formula & symmetry & theory & remark & energy of mixing from Sc2InN3 and Y2InN3 in the Pmmm structure [meV/atom] \\
\hline
Y₃ScIn₂N₆ & Pmmm, orthorhombic & r2SCAN meta-GGA & doubtful: it includes the strain energy of another functional's geometry & 27.31 \\